Simulation summary

With rev-vdW-DF2, we obtain for CH3CHCHCH2 adsorbed on the Ir(100) surface a net adsorbate charge (Bader partitioning of the electron density) of 0.00 e, a ΔΦ (after minus before adsorption) at one adsorbate per 1.19 nm² of -0.79 eV and an upper end of the adsorbate's harmonic vibrational spectrum of 3059 cm^-1.